{"compound": "Hf3TiS5Se3", "system": "neutral V_Se center (site 1 of 3) in a sheet, periodic cell with 36 atoms", "method": "DFT-r2SCAN", "electron affinity [eV]": 5.08}
{"compound": "rhombohedral CaLaAsSe(11-20)", "space_group": "R3m", "system": "10.7 Å thick film", "method": "optB88-vdW", "IP [eV]": 3.78}
{"compound": "orthorhombic SnPb2TeO4Br2", "space_group": "Amm2", "method": "MACE-MPA-0 (machine-learned potential)", "K0 [GPa]": 46}
{"compound": "tetragonal Pt8Ag(100)", "space_group": "I4/mmm", "system": "20.2 Å thick film", "method": "DFT-r2SCAN", "density of states within about 0.2 eV of the Fermi energy [states/eV per atom]": 1.164}
{"compound": "orthorhombic Sc5Sb4Se(010)", "space_group": "Immm", "system": "8.6 Å thick film", "method": "DFT-HSE06", "computed energy gap [eV]": 0.00}
{"compound": "CaPb2Br6", "system": "neutral V_Br center (next to 1 Ca and 2 Pb) in a sheet, periodic cell with 27 atoms", "method": "HISS", "computed widest gap in the density of states around EF [eV]": 2.381, "computed occupied-unoccupied gap [eV]": 1.142, "total magnetization of the cell [μB]": 1, "largest single-site spin moment (m_max) [μB]": 0.182}
{"compound": "monoclinic CdHg3ZnS5", "space_group": "Cm", "system": "Ag_Hg center (site 3 of 3), substitution level 1/9", "method": "vdW-DF2", "remark": "doubtful: it includes the strain energy of another functional's geometry", "ΔE_sub [eV]": 0.16}
{"compound": "PtAg8", "space_group": "I4/mmm", "method": "DFT-PBEsol", "average volume per atom [A^3/atom]": 16.4}
{"compound": "TaW4Si10", "space_group": "I4/mmm", "system": "Re substituting for W (site 1 of 2), 12.5% Re", "method": "r²SCAN+SOC", "density of states within about 0.4 eV of the Fermi energy [states/eV per atom]": 0.151}
{"compound": "rhombohedral W2TiSi2C5", "space_group": "R3m", "system": "neutral W_Si center (site 1 of 2), periodic cell with 40 atoms", "method": "DFT-r2SCAN", "average outward displacement of the defect's nearest neighbors [Å]": 0.077, "maximum displacement of a host atom from its unrelaxed position [Å]": 0.159}
{"compound": "monoclinic Pt2Cu", "space_group": "C2/m", "system": "Zn_Cu center (next to 2 Cu and 10 Pt), doped with 25% zinc", "method": "DFT-HSE06", "density of states within about 0.4 eV of the Fermi energy [states/eV per atom]": 0.516}
{"compound": "monoclinic LaCuS2", "space_group": "P2_1/c", "method": "DFT-HSE06", "computed widest gap in the density of states around EF [eV]": 2.287, "computed occupied-unoccupied gap [eV]": 2.287}